- loss of one H atom from adsorbed HCOOH to the Ru(0001) surface, leaving HCOO* and H*, at a CO precoverage of 9.8 per nm², surface cell area 1.02 nm²: harmonic transition-state theory on r²SCAN+rVV10//rev-vdW-DF2 (remark: the same calculation in rev-vdW-DF2 missed its lab check on clean surfaces' barriers; any barrier to entering the layer is left out) log10 of the reaction probability per collision from the gas (300 °C, if the layer doesn't block it) 0.0
- Al–acac bond scission (Al(acac)I2* → AlI2* + acac*) over Al/Co-terminated CoAl(110), acac: acetylacetonate: harmonic transition-state theory on optB88-vdW//rev-vdW-DF2 (remark: the same calculation in rev-vdW-DF2 missed its lab check on barriers; the program warned about an electronic state; the barrier may be far too high, as the path may not begin at the reactant's lowest pose) log10 of the reaction probability per collision from the gas (300 °C) 0.0
- N2H4* → NH2NH* + H* on Mo(110) precovered with 7.1 F/nm², surface cell area 1.12 nm²: harmonic transition-state theory on r²SCAN+rVV10//rev-vdW-DF2 (remark: the same calculation in rev-vdW-DF2 missed its lab check on clean surfaces' barriers; the layer rearranges into a higher form than its reference, and a lower one may exist; any barrier to entering the layer is left out) log10 of the reaction probability per collision from the gas (300 °C, if the layer doesn't block it) 0.0
- the reaction Cu(hfac)(vtms)* → Cu(vtms)* + hfac* on Cu(111), hfac: hexafluoroacetylacetonate, vtms: vinyltrimethylsilane, SiC5H12: harmonic transition-state theory on RPBE//rev-vdW-DF2 log10 of the reaction probability per collision from the gas (300 °C) -12.3
- reaction CuCl* → Cu* + Cl* on Al-terminated θ-CuAl2(001) precovered with 15.7 Al per nm², surface cell area 1.46 nm²: harmonic transition-state theory on r²SCAN+rVV10//rev-vdW-DF2 (remark: the same calculation in rev-vdW-DF2 missed its lab check on clean surfaces' barriers; the surface itself rearranges) log10 of the reaction probability per collision from the gas (300 °C) 0.0
- reaction Ir(MeCp)(chd)* → Ir(cyclo[C(CH2)CHCHCHCH])(chd)* + H* on Ir(111) precovered with 5.0 O per nm², 1.61 nm² cell, chd: 1,3-cyclohexadiene: harmonic transition-state theory on RPBE//rev-vdW-DF2 (remark: any barrier to entering the layer is left out; may be too fast, as any rise to the separated fragments isn't counted) log10 of the reaction probability per collision from the gas (300 °C, if the layer doesn't block it) -15.6
- the reaction Rh(acac)(cod)* → Rh(cyclo[CH2CH2CHCHCH2CHCHCH])(acac)* + H* on Rh(111) precovered with 10.2 Si per nm², 1.57 nm² cell, acac: acetylacetonate, cod: 1,5-cyclooctadiene: harmonic transition-state theory on r²SCAN+rVV10//rev-vdW-DF2 (remark: the same calculation in rev-vdW-DF2 missed its lab check on clean surfaces' barriers; the barrier may be far too high, as the path may not begin at the reactant's lowest pose; the surface itself rearranges; only an estimate, as no saddle converged; the slab's lower magnetic state isn't used; may be too fast, as any rise to the separated fragments isn't counted) log10 of the reaction probability per collision from the gas (300 °C) 0.0
- the reaction SiH3N(CH3)2* → SiH2N(CH3)2* + H* on Co/Si-terminated CoSi(100) precovered with 1.3 iPr-amd per nm², 1.56 nm² cell, iPr-amd: N,N'-diisopropylacetamidinate: harmonic transition-state theory on rev-vdW-DF2 (remark: this method missed its lab check on clean surfaces' barriers; may be too fast, as any rise to the separated fragments isn't counted) log10 of the reaction probability per collision from the gas (300 °C, if the layer doesn't block it) 0.0
- the reaction Si3H8* → SiH3SiHSiH3* + H* on Si-terminated C54-TiSi2(111) precovered with 10.3 Cl per nm², 1.36 nm² cell: harmonic transition-state theory on RPBE//rev-vdW-DF2 (remark: the layer has a lower arrangement that the search missed; the surface itself rearranges; counts from the reactant's rearranged layer; the top may be too high, as its layer is in a higher form than the reactant's; may include a further rebuilding of the surface) log10 of the reaction probability per collision from the gas (300 °C, if the layer doesn't block it) -32.4
- Si2H6* → SiH3SiH2* + H* on O-precovered, Si-terminated tetragonal MoSi2(112) (12.1 O/nm²), surface cell area 1.24 nm²: harmonic transition-state theory on r²SCAN+rVV10//rev-vdW-DF2 (remark: the same calculation in rev-vdW-DF2 missed its lab check on clean surfaces' barriers; the layer has a lower arrangement that the search missed; the surface itself rearranges; may include a further rebuilding of the surface) log10 of the reaction probability per collision from the gas (300 °C, if the layer doesn't block it) -7.6
- Si2H6(a) → SiH3SiH2(a) + H(a) on the (110) face of CsCl-prototype RuSi terminated by both Ru and Si: harmonic transition-state theory on optB88-vdW//rev-vdW-DF2 (remark: the same calculation in rev-vdW-DF2 missed its lab check on barriers; it probably has a faster way to split) log10 of the reaction probability per collision from the gas (300 °C) 0.0